Q: What does HSE06 on r²SCAN geometries give for an In atom (neighbours O at 2.08, 2.14, 2.16, 2.18 and 2.19 Å; nearest metal Zn at 2.93 Å; 3.89 Å from the defect) at an O vacancy holding one H (charge 0; as H on metal; the missing O was bonded to 1 In and 2 Zn; nearest metals Zn at 1.8 Å, In at 2.2 Å, Zn at 2.5 Å, Zn at 2.8 Å and Zn at 3.0 Å) in amorphous oxide with a metal composition of In:Ga:Zn = 1:3:6 (remark: not checked against measurements; a learned potential made the glass; it may ionize in a larger cell; this method's Ga and In couplings were 30 to 70% too small in two measured radicals; the isotropic part lacks core polarization; this form is never the stable one in HSE06)?
A: The ¹¹⁵In Fermi contact hyperfine coupling is 165 MHz, the smallest-magnitude principal value of the ¹¹⁵In hyperfine tensor is 157 MHz, the middle eigenvalue of the In-115 hyperfine matrix (ordered by magnitude) is 158 MHz and the A_max(¹¹⁵In) (hyperfine principal value of largest magnitude) is 181 MHz.